Crystal, Space group, Method, Result
Hf-Co-Bi compound Hf₃CoBi, "P2₁/m, no. 11", DFT-r2SCAN, states at the Fermi level per eV per atom of its element (Hf 5d) 0.79; states at the Fermi level per eV per atom of its element (Co 3d) 0.48; states at the Fermi level per eV per atom of its element (Bi 6s) 0.015; states at the Fermi level per eV per atom of its element (Bi 6p) 0.14
BaFe₄As₁₂ skutterudite, -, DFT-r2SCAN, nearest neighbours (Fe–As) 2.40 Å; nearest neighbours (Ba–As) 3.20 Å